Relaxed structures from a DFT study of an O vacancy near the interface of Hf0.5Zr0.5O2/SiO2 on Si(001)

They can include metastable forms and reference structures, such as a clean host or a free molecule. Learned potentials proposed many of the starting structures, and made any amorphous part.

A periodic cell (H8Hf34O259Si244Zr32), relaxed in HSE06:
577
Lattice="10.8885 10.8885 0 -10.8885 10.8885 0 1.0861 -0.355 38.0228" pbc="T T T"
O -2.563 8.102 0.233
O -8.029 13.614 0.163
O 2.856 13.608 0.152
O -2.564 18.995 0.209
Si -1.421 9.256 0.294
Si -6.855 14.74 0.299
Si 4.032 14.733 0.297
Si -1.423 20.149 0.263
Si 1.603 1.724 0.43
Si 2.018 7.052 0.377
Si -6.774 9.385 0.436
Si 4.115 9.39 0.437
Si 1.602 12.602 0.412
Si 2.013 17.939 0.387
Si -3.677 6.96 0.524
Si -3.677 17.851 0.497
Si -1.708 3.567 0.624
Si -3.379 12.682 0.597
Si 7.509 12.674 0.583
Si -1.706 14.457 0.624
Si 0.255 8.139 1.56
Si -8.05 10.941 1.629
Si 2.836 10.941 1.632
Si 0.249 19.037 1.55
Si 3.03 5.461 1.727
Si 5.644 8.187 1.749
Si -2.403 10.901 1.733
Si 8.49 10.899 1.721
Si -5.213 13.672 1.673
Si 5.677 13.665 1.666
Si 3.032 16.345 1.727
Si -2.567 5.376 1.821
Si -5.248 8.189 1.76
Si -2.569 16.272 1.808
Si 0.107 2.761 1.86
Si 0.111 13.642 1.85
Si -1.092 6.79 3.01
Si -9.355 9.535 3.001
Si 1.536 9.533 3.008
Si -6.613 12.268 2.987
Si 4.277 12.267 2.988
Si -1.094 17.684 3
Si 1.562 4.159 3.074
Si -6.543 6.798 3.135
Si 4.348 6.802 3.132
Si -3.852 9.568 3.06
Si 7.04 9.568 3.051
Si 1.564 15.041 3.071
Si -1.1 1.291 3.196
Si -3.961 4.102 3.168
Si -1.096 12.182 3.198
Si -3.958 15 3.165
Si -2.533 2.706 4.442
Si -7.972 8.193 4.387
Si -2.476 8.164 4.379
Si 2.92 8.193 4.393
Si -5.255 10.918 4.391
Si 5.638 10.916 4.388
Si -7.957 13.631 4.382
Si -2.533 13.6 4.439
Si 2.935 13.63 4.385
Si 0.22 16.378 4.441
Si -2.475 19.056 4.375
Si -5.239 5.468 4.543
Si 0.221 5.488 4.452
Si -10.624 10.839 4.496
Si 0.263 10.838 4.502
Si -5.239 16.36 4.541
Si -1.152 4.092 5.778
Si 4.255 4.086 5.803
Si -3.826 6.837 5.809
Si 1.575 6.848 5.786
Si -6.601 9.547 5.763
Si -1.147 9.5 5.8
Si 4.293 9.548 5.765
Si -9.279 12.264 5.79
Si -3.902 12.257 5.781
Si 1.612 12.264 5.792
Si 6.989 12.254 5.785
Si -1.151 14.986 5.773
Si 4.258 14.974 5.809
Si -3.825 17.729 5.806
Si 1.573 17.739 5.78
Si -1.144 20.392 5.795
Si 0.219 2.732 7.136
Si 2.918 5.477 7.139
Si -5.224 8.198 7.138
Si 5.67 8.198 7.14
Si -2.522 10.892 7.114
Si 8.376 10.893 7.115
Si -5.248 13.623 7.138
Si 0.219 13.625 7.131
Si 5.647 13.624 7.144
Si 2.917 16.372 7.136
Si -2.49 5.453 7.169
Si 0.213 8.163 7.168
Si -7.933 10.912 7.161
Si 2.96 10.913 7.163
Si -2.49 16.345 7.165
Si 0.215 19.056 7.165
Si -1.166 1.372 8.482
Si -3.881 4.091 8.505
Si 1.567 4.12 8.491
Si -6.589 6.821 8.495
Si -1.14 6.814 8.54
Si 4.302 6.817 8.491
Si -9.313 9.54 8.503
Si 1.578 9.535 8.497
Si -3.862 9.557 8.501
Si 7.042 9.554 8.499
Si -6.572 12.274 8.522
Si -1.17 12.26 8.471
Si 4.322 12.276 8.526
Si -3.888 14.979 8.493
Si 1.565 15.018 8.485
Si -1.137 17.708 8.533
Si 2.959 2.79 9.84
Si 0.173 10.878 9.819
Si 11.064 10.882 9.837
Si -2.541 13.606 9.848
Si 2.96 13.693 9.829
Si -2.529 2.722 9.865
Si 0.22 5.449 9.885
Si -5.233 5.459 9.865
Si 5.655 5.455 9.861
Si -7.93 8.194 9.863
Si -2.523 8.188 9.875
Si 2.961 8.19 9.858
Si 8.38 8.189 9.879
Si -5.195 10.923 9.871
Si 5.712 10.922 9.863
Si 0.216 16.347 9.882
Si 1.567 1.394 11.085
Si 1.566 12.286 11.051
Si -1.189 4.102 11.208
Si -3.899 6.834 11.225
Si 1.593 6.828 11.216
Si 7 6.826 11.213
Si -6.532 9.55 11.208
Si 4.377 9.541 11.186
Si -1.206 14.993 11.179
Si 1.59 17.724 11.22
Si 4.322 4.113 11.269
Si -1.183 9.552 11.253
Si 9.714 9.553 11.271
Si -3.863 12.26 11.284
Si 7.034 12.259 11.289
Si 4.319 15.011 11.272
Si -7.921 10.987 12.418
Si 2.995 11.003 12.361
Si 0.169 13.561 12.401
Si 0.19 2.676 12.453
Si -2.537 5.492 12.577
Si 2.975 5.523 12.605
Si -5.206 8.198 12.645
Si 0.222 8.188 12.56
Si 5.702 8.188 12.629
Si -2.544 16.365 12.573
Si 2.969 16.424 12.61
Si 0.229 19.078 12.586
Si -2.559 10.862 12.688
Si 8.339 10.866 12.703
Si -5.205 13.635 12.661
Si 5.68 13.633 12.654
Si 1.547 4.068 13.736
Si 1.691 9.631 13.671
Si 1.522 14.94 13.678
Si -9.222 9.621 13.768
Si -1.15 6.853 13.941
Si -6.606 12.226 13.934
Si -1.108 12.241 13.895
Si 4.277 12.218 13.923
Si 9.79 12.232 13.935
Si -1.154 17.72 13.929
Si -3.871 4.144 14.008
Si 4.278 6.917 14.037
Si -3.867 15.026 14.03
Si -6.644 6.95 14.065
Si -3.876 9.499 14.158
Si 7.012 9.492 14.153
Si 2.603 13.42 15.047
Si 2.636 2.54 15.097
Si 0.047 5.213 15.076
Si 3.279 8.772 15.146
Si 0.563 11.088 15.077
Si 0.054 16.08 15.051
Si 0.561 0.21 15.182
Si -2.164 2.998 15.181
Si -5.776 10.433 15.233
Si 5.09 10.407 15.215
Si -2.155 13.872 15.194
Si -5.027 5.785 15.296
Si 5.872 5.776 15.34
Si -7.601 8.821 15.251
Si -2.643 7.872 15.493
Si 8.254 7.865 15.474
O 1.568 1.418 15.603
O 1.557 12.282 15.592
O -1.055 4.119 15.659
O -3.819 6.781 15.746
O -1.036 14.986 15.659
O 7.076 6.785 15.778
H 0.852 16.7 16.13
H 0.803 5.838 16.181
O 3.018 14.3 16.349
O 0.247 10.178 16.406
O 3.067 3.303 16.463
O -2.701 13.118 16.535
O 8.169 13.128 16.514
O 2.446 8.595 16.575
H 5.353 10.823 16.622
H -5.491 10.864 16.632
O 0.33 21.194 16.599
O -8.354 8.761 16.739
O 5.149 16.296 16.706
O 5.169 5.396 16.757
O -2.025 8.105 17.009
O -1.954 19.018 16.954
Si 1.244 9.337 17.388
Si 1.306 20.33 17.585
Si 2.603 14.337 17.911
Si 2.587 3.42 18.004
Si -2.987 13.639 18.041
Si 7.887 13.641 18.02
O -4.4 14.424 17.976
O 6.503 14.474 17.951
O -0.811 16.86 17.989
O 1.081 4.064 18.08
O -0.885 5.959 18.084
O 1.094 14.941 18.093
Si 5.341 15.576 18.127
Si 5.341 4.657 18.177
Si -1.109 7.552 18.242
O 0.337 8.261 18.169
Si -1.068 18.444 18.2
O 0.366 19.187 18.229
O 2.681 12.828 18.441
O -1.635 3.503 18.498
O 1.918 10.319 18.456
O -1.636 14.434 18.491
O 3.847 15.133 18.604
O 2.593 1.972 18.691
O 3.843 4.233 18.661
Si -0.374 4.532 18.681
Si -0.361 15.446 18.652
O -8.955 10.339 18.778
O -3.293 12.418 19.026
O 7.513 12.41 18.965
O -4.935 5.649 19.279
Si 2.055 11.657 19.328
O 5.961 5.582 19.352
Si -8.882 11.712 19.649
O -1.828 18.665 19.639
O -1.781 7.882 19.712
O 0.585 12.211 19.795
O 0.491 1.293 20.033
O -4.145 10.131 20.015
O 6.602 10.188 20.057
O -0.167 15.679 20.233
O -0.133 4.719 20.257
Si -3.266 11.477 20.325
Si 7.459 11.542 20.312
O -1.674 11.166 20.567
O 9.025 11.22 20.637
O 2.95 11.342 20.616
Si -4.479 5.282 20.794
Si -4.512 16.132 20.885
O -8.016 11.557 20.997
O -3.024 4.659 21.077
Si -0.376 11.974 21.052
Si -0.569 1.076 21.208
O -3.061 15.478 21.151
Si -1.622 18.918 21.234
Si -1.67 8.094 21.321
Hf -4.879 8.867 21.317
Hf 6.015 8.843 21.362
O 5.335 15.133 21.428
O -4.507 6.752 21.496
O -5.634 15.127 21.519
O 6.374 6.72 21.57
O 6.918 12.312 21.624
O -0.438 19.88 21.572
O 4.138 8.319 21.68
O -3.766 12.136 21.696
O 2.983 13.968 21.718
O 3.248 16.662 21.676
O 3.243 5.869 21.759
O -0.582 9.096 21.837
Zr -1.151 4.53 21.877
O -0.787 13.329 21.911
Zr -1.157 15.426 21.854
O -6.711 8.255 21.995
O 7.93 8.581 22.038
O -0.924 2.455 22.068
O -1.529 6.668 22.122
O -3.053 8.63 22.096
Si 3.875 15.222 22.076
O -1.492 17.524 22.118
O 1.59 7.838 22.207
O 1.591 18.623 22.206
O 2.851 3.249 22.321
Si 3.879 4.487 22.3
O 0.512 11.304 22.262
Si 3.078 7.348 22.389
Hf 2.86 12.044 22.446
Si 3.038 18.071 22.42
O 10.954 11.197 22.485
O -5.476 10.313 22.605
O 5.722 10.105 22.844
Hf -7.735 12.012 22.92
O 0.404 4.855 23.232
Zr 0.778 9.329 23.221
Zr 0.719 20.15 23.173
O 0.39 15.722 23.251
Zr -3.319 6.678 23.364
Zr 7.597 6.771 23.387
O -8.284 10.011 23.38
O 2.711 10.111 23.355
Hf 6.585 11.926 23.53
O 4.554 12.393 23.53
Hf -4.331 11.803 23.578
O -5.972 12.893 23.629
O 1.591 12.998 23.675
O 1.556 1.871 23.812
O -4.472 5.072 23.805
O 3.809 15.321 23.767
O -4.431 16.04 23.822
O 3.819 4.762 23.941
O -2.054 4.925 23.928
Hf -0.402 12.592 23.971
O -2.463 12.972 24.034
O -2.045 15.842 23.987
Hf -0.475 1.565 24.106
O 3.412 7.437 24.072
O -5.031 7.615 24.13
Zr -6.418 9.202 24.148
O 3.344 18.001 24.087
O 5.959 7.756 24.232
Hf 1.87 3.881 24.27
O 8.342 12.792 24.266
Zr 4.439 9.508 24.363
Hf 1.841 14.867 24.393
O 0.622 18.743 24.722
Zr -0.464 6.077 24.78
O -2.153 7.481 24.82
O 0.601 7.923 24.766
O -0.159 10.785 24.762
Zr -0.49 16.98 24.811
O -4.648 10.169 24.907
O 10.626 10.632 24.872
O -2.104 18.413 24.87
Hf 5.073 6.054 25.035
Zr -3.391 14.59 25.012
Zr 7.412 14.572 25.022
Hf 4.984 16.774 24.991
O -7.176 11.337 25.186
O 6.181 10.702 25.273
O 0.112 3.125 25.363
O 0.117 13.971 25.39
O 1.39 5.564 25.526
O 3.629 11.095 25.511
O -4.307 12.578 25.604
Zr 4.508 13.042 25.572
O 1.33 16.419 25.625
O -5.281 14.971 25.884
O 2.721 3.041 25.98
O -7.208 8.788 26.032
Zr -6.289 13.145 26.039
O 2.717 13.929 25.988
O 5.519 14.901 25.981
Hf 2.177 7.392 26.073
Hf 2.152 18.242 26.106
O -4.177 6.261 26.304
O 3.798 8.745 26.278
O 6.776 6.177 26.355
O -2.189 9.759 26.532
O -1.142 5.98 26.647
O 3.761 6.063 26.573
O 3.754 16.929 26.566
O -1.119 16.855 26.682
Hf -2.579 7.614 26.815
O 8.538 9.772 26.761
Hf -0.275 10.488 26.829
Zr -4.014 10.639 26.767
Hf 8.323 7.558 26.869
Hf 10.46 10.416 26.894
O -2.891 14.571 26.937
O 1.452 0.776 26.973
O -3.063 3.584 26.998
O 1.338 9.149 27.022
Zr -7.872 10.47 26.953
O 1.243 20.008 26.966
O 1.557 11.659 27.122
O -0.888 12.365 27.145
O 9.93 12.353 27.134
Hf 0.919 2.693 27.219
Zr 6.642 10.494 27.208
Zr 3.126 10.4 27.29
Hf 0.98 13.58 27.288
O 4.998 12.145 27.359
O -6.08 11.556 27.453
O 6.589 8.504 27.612
O -4.3 8.812 27.637
Zr -4.386 5.009 27.892
Zr -4.393 15.672 27.865
O 1.865 6.901 28.14
O -0.959 7.886 28.104
O -5.886 14.131 28.124
O 1.928 17.796 28.144
O -0.921 18.776 28.131
O -0.524 3.91 28.275
O -3.535 11.938 28.254
O -0.493 14.795 28.307
O 2.256 3.711 28.407
Hf -2.005 13.376 28.448
Zr 3.212 5.464 28.499
O 7.297 11.926 28.49
Hf 8.87 13.379 28.479
O 2.283 14.636 28.461
O -2.892 6.198 28.59
O 4.902 14.776 28.589
Zr 3.371 16.397 28.612
O -2.902 16.979 28.628
Hf -0.971 5.839 28.824
O 4.959 9.996 28.839
Hf -0.961 16.723 28.849
O 5.147 6.145 28.926
O -5.696 6.498 28.891
O -0.371 10.339 28.922
O -8.097 9.682 28.951
O 10.597 10.318 28.985
Zr 0.676 8.515 29.129
Zr 0.827 19.39 29.073
Zr 5.64 13.049 29.165
O 2.412 9.773 29.274
Zr -5.227 12.594 29.295
Hf 5.725 8.04 29.365
O 0.895 1.855 29.473
Hf -5.084 8.365 29.48
O 0.923 12.754 29.503
O -3.632 14.295 29.463
O 7.314 14.409 29.489
O -5.454 10.462 29.816
O 3.889 12.329 29.933
O -7.154 12.346 29.958
O 0.13 6.873 30.217
O 0.182 17.804 30.209
Hf 2.362 2.907 30.31
O -1.66 12.749 30.35
Hf 2.39 13.802 30.326
O 2.938 5.03 30.429
O 7.317 8.264 30.398
O 9.258 12.786 30.384
O -3.502 8.176 30.51
O 2.937 15.955 30.494
Hf -7.316 10.331 30.614
Hf 3.665 10.343 30.569
Zr -0.05 11.362 30.671
Zr 10.869 11.369 30.688
O -1.348 4.653 30.844
O -1.35 15.527 30.837
O -6.47 8.464 30.986
O 4.557 8.544 30.969
O 0.936 20.236 30.988
O 0.565 9.328 31.051
O -5.072 13.399 31.326
O 5.85 13.454 31.325
Zr -2.992 14.121 31.473
Zr 7.918 14.146 31.512
O 2.041 11.705 31.628
O 1.978 0.848 31.702
O 1.058 3.669 31.73
O 1.064 14.564 31.729
Si 7.691 8.44 31.955
Si -0.308 15.363 32.048
Si -0.305 4.471 32.051
Si -3.187 8.395 32.074
O 3.485 3.345 32.182
O -3.79 4.965 32.206
O 3.489 14.211 32.194
O -3.799 15.832 32.157
Hf 0.268 18.732 32.219
O -1.724 18.795 32.201
O 2.42 7.209 32.289
Hf 0.201 7.81 32.292
O 7.429 9.986 32.347
O -1.771 7.758 32.389
O -3.354 9.958 32.404
O 9.854 10.996 32.389
O -0.984 11.127 32.447
O 2.398 18.08 32.353
Zr 2.519 5.169 32.533
Si -6.058 13.475 32.619
Si 4.855 13.478 32.612
Zr 2.511 16.055 32.57
O 0.36 5.769 32.73
O 3.236 9.822 32.718
O -3.13 12.607 32.727
O 7.779 12.604 32.734
O 0.332 16.683 32.708
O 6.534 7.603 32.82
O -7.671 9.83 32.794
O -4.417 7.621 32.899
O 4.764 5.964 33.029
Hf -6.823 7.943 33.043
Hf 4.071 7.937 33.028
Si 8.376 11.14 33.014
Si -2.475 11.173 33.044
Si 2.802 11.352 33.043
O -6.61 11.993 33.012
O 4.327 11.969 32.956
Si -8.121 11.356 33.096
O 4.739 16.83 33.064
O -1.106 3.568 33.169
Si -4.508 5.957 33.222
Si 6.412 5.96 33.176
O -1.098 14.455 33.169
O -5.459 14.206 33.947
O 5.447 14.193 33.95
O 0.286 8.708 34.05
O 0.29 19.588 34.01
O 1.936 0.777 34.41
O 1.971 11.668 34.354
O 2.471 5.243 34.489
O 2.438 16.109 34.526
O -3.705 5.858 34.636
O 8.212 10.934 34.631
O -3.678 16.738 34.59
O -2.66 10.969 34.657
Si -0.897 3.418 34.828
Si -0.887 14.309 34.824
O 3.428 7.651 34.883
O 3.425 18.521 34.908
O 0.631 2.878 35.179
O 0.635 13.741 35.169
O 8.812 13.357 35.343
O -1.615 18.34 35.334
O 3.485 2.544 35.434
O -1.269 4.885 35.383
O -1.611 7.442 35.383
O -2.083 13.389 35.358
O 3.498 13.415 35.418
O -1.242 15.784 35.375
Si 1.964 1.946 35.543
Si 2.471 6.484 35.524
Si -0.127 8.131 35.488
Si 1.976 12.816 35.517
Si -5.78 13.697 35.477
Si 5.119 13.68 35.477
Si 2.456 17.368 35.54
Si -0.128 19.027 35.451
Si -2.4 6.046 35.595
O -4.689 12.482 35.635
O 6.204 12.459 35.63
Si -2.385 16.938 35.566
Si -3.083 12.145 35.675
Si 7.81 12.115 35.657
O 0.963 6.988 35.828
O 0.951 17.889 35.832
O -0.07 9.214 36.722
O -5.458 14.704 36.719
O 5.439 14.689 36.716
O -0.086 20.113 36.689
O 1.882 1.253 37.004
O 2.909 5.921 36.982
O 1.899 12.114 36.976
O 2.883 16.802 37.002
O -3.011 5.98 37.096
O -3.007 16.879 37.063
H -5.041 9.599 37.247
H 5.844 9.61 37.249
O -2.739 11.69 37.173
O 8.159 11.669 37.159
H -0.149 3.643 37.316
H -0.15 14.519 37.311
O -6.774 7.901 37.99
O 4.111 7.911 37.984
